Computed values

| Formula | System | Method | Remark | Binding energy of H relative to an interstitial H 7.3 Å into the GaAs, E<sub>F</sub> at the VBM of GaAs (positive = bound) [eV] |
|---|---|---|---|---|
| an As vacancy with added H near the interface of Al2O3 on As-terminated GaAs(001) | 0.7 Å into the GaAs from interface 1, the upper As-terminated (001) face of GaAs against Al2O3 | r2SCAN | one site in one model; the defect moves or rebonds away from this site; includes a wider rearrangement of the stack; its depth differs with its charge; not checked against measurements | 1.88 |